{"compound": "LaNi2Sn2", "space_group": "I4/mmm", "method": "r²SCAN", "average QTAIM charge of La [e]": 1.55, "average QTAIM charge of Ni [e]": -0.49, "average QTAIM charge of Sn [e]": -0.28}
{"compound": "MoZn₂Al", "space_group": "P4/mmm", "method": "r²SCAN", "Fermi-level DOS projected onto Mo 4d orbitals (per eV per Mo atom)": 1.31, "Fermi-level DOS projected onto Zn 3d orbitals (per eV per Zn atom)": 0.013, "Fermi-level DOS projected onto Al 3p orbitals (per eV per Al atom)": 0.18}
{"compound": "V₁₂RhSi₃", "space_group": "Pmmm", "method": "r²SCAN", "bulk modulus K [GPa]": 214}
{"compound": "LiCaPuCl₆", "space_group": "P3̄1c", "method": "r2SCAN+rVV10", "energy above the hull (EAH) [meV atom⁻¹]": 44, "atomisation energy per atom [eV atom⁻¹]": 4.19, "ρ [g/cm^3]": 3.63, "formation energy with SOC [eV atom⁻¹]": -2.470}
{"compound": "Nb₂CoIrGe₂", "space_group": "Pm", "method": "r²SCAN", "E_form [eV atom⁻¹]": -0.59}
{"compound": "La₇Ge₃", "space_group": "P6₃mc", "method": "r²SCAN", "principal EFG component Vzz at the Ge site [×10²¹ V/m²]": -5.05, "quadrupole asymmetry parameter for germanium": 0.46, "Ge quadrupolar coupling constant CQ (absolute value) [MHz]": 23.9, "highest NQR transition frequency for Ge [MHz]": 3.92}
{"compound": "C₂₆H₆F₁₀N₂", "space_group": "P1̄", "method": "r2SCAN+rVV10", "C–H nearest-neighbor distance [Å]": 1.08, "first-neighbor distance r(C–C) [Å]": 1.21, "C–F nearest-neighbor distance [Å]": 1.33, "C–N nearest-neighbor distance [Å]": 1.33}
{"compound": "Ba2AuZnGe2", "space_group": "P-6m2", "method": "r²SCAN", "electronic density of states at the Fermi level N(EF) [per eV per atom]": 0.53}
{"compound": "LaNbRuGe₂", "space_group": "I4̄m2", "system": "Ru-99 Mossbauer data", "method": "r²SCAN", "δIS (Ru, rel. to Ru metal) [mm/s]": -0.43, "ruthenium nuclear quadrupole coupling e²Qq [mm/s]": 0.52, "principal EFG component Vzz at the Ru site [×10²¹ V/m²]": 6.68, "quadrupole asymmetry parameter for ruthenium": 0.00}
{"compound": "Fr₂AuI₇", "space_group": "I4/mmm", "method": "r2SCAN+rVV10", "E_form [eV atom⁻¹]": -0.76}
{"compound": "cubic perovskite cesium magnesium fluoride", "method": "r²SCAN", "C11 [GPa]": 112, "C12 [GPa]": 53.3, "C44 [GPa]": 55.0}
{"compound": "Y₆InAl₅", "space_group": "Immm", "method": "r²SCAN", "Y–Al nearest-neighbor distance [Å]": 3.12, "Y–In nearest-neighbor distance [Å]": 3.17}
{"compound": "Ba₂SnTe₂S₂", "space_group": "P2₁/m", "method": "r2SCAN+rVV10", "C44 [GPa]": 18.4, "C55 [GPa]": 20.7, "C66 [GPa]": 11.7, "C15 [GPa]": -7.7, "C25 [GPa]": 1.0, "C35 [GPa]": 9.0}
{"compound": "Cs2TcCl2F4", "space_group": "C2/m", "method": "r2SCAN+rVV10", "Bader volume averaged over Cs sites [Å^3]": 35.2, "Bader volume averaged over Tc sites [Å^3]": 10.9, "Bader volume averaged over Cl sites [Å^3]": 28.7, "Bader volume averaged over F sites [Å^3]": 15.9}
{"compound": "Co₂Zn", "space_group": "Cmcm", "method": "r²SCAN", "magnetic moment per atom [μB/atom]": 0.00}
{"compound": "Ba₂Cd", "space_group": "I4/mmm", "method": "r2SCAN+rVV10", "calculated band gap Eg [eV]": 0.00}
{"compound": "Nb3Au", "space_group": "Cmmm", "method": "r²SCAN", "Fermi-level DOS projected onto Nb 4d orbitals (per eV per Nb atom)": 0.71, "Fermi-level DOS projected onto Au 5d orbitals (per eV per Au atom)": 0.15}
{"compound": "NaTl₃(SeO₄)₂", "space_group": "P3̄m1", "method": "r²SCAN", "in-plane electron effective mass m*ab [m_e]": 0.62, "electron effective mass along c [m_e]": 0.43}
{"compound": "Ce₃(BO₃)S₃", "space_group": "P1̄", "method": "HSE06", "calculated smallest valence-to-conduction band separation at the same k-point [eV]": 2.15}
{"compound": "BaCu₂HfS₄", "space_group": "I222", "method": "r²SCAN", "Bader volume averaged over Ba sites [Å^3]": 27.6, "Bader volume averaged over Cu sites [Å^3]": 16.1, "Bader volume averaged over Hf sites [Å^3]": 14.2, "Bader volume averaged over S sites [Å^3]": 29.3}
{"compound": "Y₈AsP₄S₃", "space_group": "R3̄m", "method": "r²SCAN", "Fermi-level DOS projected onto Y 4d orbitals (per eV per Y atom)": 0.45, "Fermi-level DOS projected onto As 4s orbitals (per eV per As atom)": 0.002, "Fermi-level DOS projected onto As 4p orbitals (per eV per As atom)": 0.088, "Fermi-level DOS projected onto P 3p orbitals (per eV per P atom)": 0.073, "Fermi-level DOS projected onto S 3p orbitals (per eV per S atom)": 0.065}
{"compound": "RuBr₃F", "space_group": "P2/c", "method": "r2SCAN+rVV10", "electronic density of states at the Fermi level N(EF) [per eV per atom]": 0.35}
{"compound": "neodymium chromite", "space_group": "Pnma", "method": "r2SCAN+U", "largest sphere-integrated spin magnetic moment (4f moments omitted) [μ_B]": 2.38, "average spin splitting in the highest 1 eV of occupied states [eV]": 0.017, "average spin splitting in the lowest 1 eV of unoccupied states [eV]": 0.010, "energy of the lowest competing magnetic order relative to the lowest altermagnetic order [meV per magnetic atom]": 7.2}
{"compound": "strontium cobalt tungstate", "space_group": "P2₁/c", "method": "r2SCAN+U", "Bader volume averaged over Sr sites [Å^3]": 15.7, "Bader volume averaged over Co sites [Å^3]": 8.8, "Bader volume averaged over W sites [Å^3]": 8.3, "Bader volume averaged over O sites [Å^3]": 12.7}